At the PBEsol on rescaled r2SCAN geometries level, N migration by the interstitial mechanism in TiSi (space group Pnma) (remark: not checked against measurements) shows a diffusion barrier along [010] without ZPE correction of 1.19 eV and a migration energy E<sub>m</sub> along [010] including r2SCAN ZPE of 1.20 eV.

At the r2SCAN+rVV10 on rescaled r2SCAN geometries level, diffusion of interstitial S in orthorhombic nickel monosilicide (NiSi) (space group Pnma, No. 62) (in its equilibrium configuration S kicks out a host Ni atom and occupies its site) (remark: not checked against measurements; the small cell strains the saddle, raising its energy; an unconverged hop may be higher; a lower path may have been missed) shows a diffusion barrier along [010] without ZPE correction of 1.46 eV and a migration energy E<sub>m</sub> along [010] including r2SCAN ZPE of 1.44 eV.